Task: estimate the r2SCAN+rVV10 result for amorphous Hf28.6Ba4.1Ta1.7O65.6 (remark: a learned potential made the glass).
Answer: density 8.729 g/cm³, Young's modulus 125 GPa, mean coordination of the cations 6.58, mean bond length 2.214 Å and formation energy -3.66 eV/atom

Task: estimate the DFT-r2SCAN result for amorphous molybdenum-silicon-boron-nitrogen (58 at.% Mo, 12 at.% Si, 6 at.% B and 24 at.% N) (remark: a learned potential made the glass).
Answer: density 8.152 g/cm³, mean coordination 10.0, mean bond length 2.612 Å and formation energy -0.163 eV/atom

Task: estimate the r2SCAN+rVV10 result for amorphous La25.9Hf13.9O46.9N13.2 (remark: a learned potential made the glass).
Answer: density 7.289 g/cm³, Young's modulus 90.1 GPa, mean coordination of the cations 6.11, mean bond length 2.362 Å and formation energy -3.21 eV/atom

Task: estimate the r2SCAN+rVV10 result for amorphous In14Sn8.9Al7.8Hf6.3O63 (remark: a learned potential made the glass).
Answer: density 6.612 g/cm³, Young's modulus 129 GPa, mean coordination of the cations 5.64, mean bond length 2.065 Å and formation energy -2.41 eV/atom

Task: estimate the r2SCAN+rVV10 result for amorphous germanium-tellurium-sulfur (49 at.% Ge, 24 at.% Te and 27 at.% S) (remark: a learned potential made the glass).
Answer: density 4.596 g/cm³, Young's modulus 30.0 GPa, mean coordination 2.98, mean bond length 2.523 Å and formation energy -0.0544 eV/atom

Task: estimate the DFT-r2SCAN result for amorphous Zr50Pt31N10Ti9 (remark: a learned potential made the glass).
Answer: density 10.08 g/cm³, mean coordination 11.5, mean bond length 2.959 Å and formation energy -0.964 eV/atom

Q: What does DFT-r2SCAN give for amorphous titanium-cobalt-zirconium (48 at.% Ti, 35 at.% Co and 17 at.% Zr) (remark: a learned potential made the glass)?
A: The density is 6.331 g/cm³, the mean coordination is 12.4, the mean bond length is 2.813 Å and the formation energy is -0.0938 eV/atom.

Q: What does r2SCAN+rVV10 give for amorphous Hf24Si9.3O66.7 (remark: a learned potential made the glass)?
A: The density is 7.382 g/cm³, the Young's modulus is 114 GPa, the mean coordination of the cations is 5.71, the mean bond length is 2.012 Å and the formation energy is -3.49 eV/atom.